{"formula": "polar orthorhombic HfO2", "sg": "Pca21", "case": "pair made of a hydrogen interstitial and aluminum incorporated on the hafnium sublattice, charge -1, spin 1/2, about C1 symmetry, nucleus: Hf with 7 O at 2.03 to 2.27 Å, 5.91 Å from the atom with the most spin", "xc": "HSE06", "remark": "this charge is never the stable one; the electron may be partly the host's own", "Voronoi spin population of the atom [electrons]": 0.004, "atomic d spin population ρd (PAW sphere) [electrons]": 0.003}
{"formula": "4H-SiC", "case": "pair made of oxygen incorporated on the carbon sublattice and aluminum incorporated on the silicon sublattice, 4H polytype, charge 0, spin 1/2, on the hexagonal site of C and the quasi-cubic site of Si, about C1 symmetry, nucleus: Si with 4 C at 1.87 to 1.89 Å, 2.9 Å from the atom with the most spin, the highest in isotropic coupling's size of 3 such", "xc": "PBEsol on HSE06 geometries", "Voronoi spin population of the atom [electrons]": 0.029}